Calculated properties

| compound | space group | system | method | remark | result |
|---|---|---|---|---|---|
| cubic Ti₃InN | No. 221 | uniaxially strained by +4.5% along [001], zero transverse strain | r²SCAN | - | softest optical mode frequency at q = 0 (negative if unstable) 159.7 cm⁻¹ |
| cubic V₆PtZn | No. 200 | - | PBEsol | - | softest optical mode frequency at q = 0 (negative if unstable) 131.6 cm⁻¹ |
| orthorhombic CaMgAgAuZn | No. 20 | - | r²SCAN | - | formation energy from the elements -0.4 eV atom⁻¹ |
| tetragonal Y₃In₂Al | No. 123 | - | rev-vdW-DF2 | doubtful: it includes the strain energy of another functional's geometry | formation energy from the elements -0.5 eV atom⁻¹ |